* MgHgZn3S3Te2 [Cm]: r2SCANh calculated band gap 1.47 eV
* FrKI₂ [#166], +1.5% biaxial strain in the (0001) plane: HSE calculated band gap 4.53 eV
* Na₂AgAuSe₂ [#187], on the lattice of Na2AgAuTe2: WC calculated band gap 0.00 eV
* Li₂PbGeS₄ [#121], +1.2% uniaxial strain along [001]: DFT-LDA calculated band gap 2.04 eV; vs measured: unstrained Li2PbGeS4 (tetragonal, I-42m): band gap = 2.41 eV
* Y₃CuSnS₇ [#173], +3% biaxial strain in the (0001) plane: HSE12s calculated band gap 2.96 eV
* Y₄Zr₃TaAs₄ [#12]: GGA-PBEsol calculated band gap 0.00 eV
* YAgSe₂ [#113]: GGA-PBEsol calculated band gap 0.94 eV
* V6CN2 [P312]: HSE12 calculated band gap 0.00 eV